DFT results

r2SCAN meta-GGA predicts that LiPu2N3 (space group Immm) has a magnetization of 1.09 T.